First-principles data

HSE03 predicts that the Pd-Al-Bi compound Pd9Al2Bi (P4/mmm) has a density of states within about 0.4 eV of the Fermi level of 0.446 states/eV per atom. DFT-r2SCAN gives Sb incorporated on the Te sublattice (next to 1 Ti and 2 Zr) in hafnium zirconium titanium telluride HfZr2TiTe8 (P2/m) (1 in every 16 substituted) a density of states within about 0.4 eV of the Fermi level of 0.294 states/eV per atom. rVV10 predicts that the Sr-Mg-Ag-Zn compound SrMg4AgZn2 (R-3m) has a density of states within about 0.4 eV of the Fermi level of 0.434 states/eV per atom. DFT-r2SCAN gives Ga incorporated on the Au sublattice in delta-AuSn (P6_3/mmc) (x_Ga = 12.5%) a density of states within about 0.4 eV of the Fermi level of 0.371 states/eV per atom.